Simulation summary

* SrBi2O4 [No. 12], K_Sr center, 1 in every 4 substituted: HISS calculated maximum gap around the Fermi energy 2.427 eV, calculated highest occupied to lowest unoccupied eigenvalue gap 1.649 eV, total magnetic moment per cell 1 Bohr magnetons, largest local magnetic moment (spin contribution) 0.413 Bohr magnetons
* CdGa4O7 [No. 15], Va_Ga⁰ center (site 2 of 2), 24 atoms/cell: DD-r2SCANH calculated maximum gap around the Fermi energy 4.502 eV, calculated highest occupied to lowest unoccupied eigenvalue gap 4.502 eV, total magnetic moment per cell 3 Bohr magnetons, largest local magnetic moment (spin contribution) 0.777 Bohr magnetons